DFT results

film of AgInSe2(110) on LaYO3(001), coincidence cell 2
functional: r²SCAN+rVV10
work of separation per unit area: 1.08 J/m^2
shortest interatomic distance across the interface: 2.09 Å
interfacial dipole energy: 0.949 eV